Calculated properties

orthorhombic W2Si (Fddd)
functional: r2SCAN
density of states at the Fermi level: 0.39 per eV per atom

Ca2Zn3Ga4Ge (P-4m2)
functional: r2SCAN
density of states at the Fermi level: 0.22 per eV per atom

tetragonal NbRhPtCu (I-4m2)
functional: r2SCAN
density of states at the Fermi level: 0.41 per eV per atom

orthorhombic BaCa2Au6 (Immm)
functional: r2SCAN
density of states at the Fermi level: 0.25 per eV per atom

rhombohedral ZrNb3C4 (R-3m)
functional: r2SCAN
density of states at the Fermi level: 0.34 per eV per atom

B33 HfPt (Cmcm)
functional: r2SCAN
density of states at the Fermi level: 0.40 per eV per atom

tetragonal Cr2Pd9Au (P4/mmm)
functional: r2SCAN
density of states at the Fermi level: 1.40 per eV per atom

Y3Pd3InAl2 (Amm2)
functional: r2SCAN
density of states at the Fermi level: 0.66 per eV per atom